Computed values

Formula & Symmetry & Method & Remark & Mixing energy relative to Na3LiBr4 and Na3LiCl4 in the P-43m structure [meV/atom] \\
\hline
ordered Na0.75Li0.25Br0.75Cl0.25 & R3m & AM05 & doubtful: it includes the strain energy of another functional's geometry & 1.902 \\